First-principles data

Formula  System  Method  Remark  ¹¹⁵In nuclear quadrupole coupling constant (C_Q) [MHz]  ηQ
amorphous In-Zn oxide (In:Zn = 5:1)  In atom (with a share of the trapped electrons; neighbours O at 2.10, 2.15, 2.19, 2.33 and 2.60 Å; nearest metal In at 3.10 Å; 1.85 Å from the defect) at an O vacancy (charge 0; the missing O was bonded to 3 In; nearest metals In at 1.7 Å, In at 1.8 Å, In at 2.1 Å, In at 3.5 Å and In at 3.8 Å)  HSE06 on r2SCAN geometries  such values missed their lab check, which had only other elements; a learned potential made the glass; it may ionize in a larger cell  240  0.38